Calculated properties

amorphous HfO2 with 6.7 OH per nm², reaction O-H* + Hf(NMe2)4 → O-Hf(NMe2)3* + HNMe2 (Hf(NMe2)4 = tetrakis(dimethylamido)hafnium) at a full inhibitor layer of benzoic acid (bound by PhCOOH + OH* → C7H5O2* + H2O; 5.0 per nm²), less one molecule per cell,, 1.19 nm² cell, gas at 10 Pa; transition-state theory on r²SCAN+rVV10 (remark: not checked against measurements; a higher saddle may lie on the way; a surface atom is drawn up, over an unknown barrier; an unconfirmed saddle; includes a rearrangement of the surface; one patch of a glass that a learned potential made; other bonds change too; the inhibitors move aside, over an unknown barrier; with estimated vibrations); log10 of the site-normalised net rate (s⁻¹) at 150 °C, parallel reactions not considered -28.3; log10 of the site-normalised net rate (s⁻¹) at 250 °C, parallel reactions not considered -23.9; log10 of the site-normalised net rate (s⁻¹) at 350 °C, parallel reactions not considered -20.9